Simulation summary

Within r2SCAN+rVV10, triclinic C₁₂H₁₂Br₄CuN₂ (space group P1̄) is found to have a C45 of -2.3 GPa, a C46 of 1.1 GPa and a C56 of 2.4 GPa.

Within DFT (r2SCAN), orthorhombic Cu₂GeS₃ (copper germanium sulfide) (space group Fdd2) is found to have a C44 of 49.2 GPa, a C55 of 50.1 GPa and a C66 of 22.7 GPa.